[Ni(CH2N5)2(H2O)4](aq) (octahedral, triplet, ligand bound by 2 ring N; ligand, in any protonation state: 5-aminotetrazolate) was studied in B3LYP-D4/C-PCM with 12 explicit outer waters, where its mean bond length from Ni to the ligand's ring N equals 2.076 Å, its mean bond length from Ni to water equals 2.133 Å, its number of hydrogen bonds donated to the outer waters equals 8 and its number of hydrogen bonds accepted from the outer waters equals 9.